Calculated properties

With r2SCAN, we obtain for a Ga atom (bonded to 4 O; 3.89 Å from the defect) at an O vacancy holding two H (charge +2; as one H on metal and a hydroxyl; the missing O was bonded to 2 In and 1 Ga; nearest metals Ga at 1.7 Å, In at 2.0 Å, In at 2.4 Å, Ga at 3.3 Å and Zn at 3.8 Å) in InGaZnO4 (amorphous, low density, 4.75 g/cm³) (remark: such values missed their lab check; a learned potential made the glass) a ⁷¹Ga C_Q of 24.6 MHz and an EFG asymmetry parameter η of 0.68.